Simulation summary

r²SCAN run on InPt6Sn (P4/mmm, no. 123) finished: incompressibility = 222 GPa
r²SCAN run on Zr3Ru4Al (R-3m) finished: incompressibility = 200 GPa